DFT results

Calculations on CaSnBi2O8 [Cmmm] with vdW-DF-cx yield an atomic volume of 14.3 Å³/atom.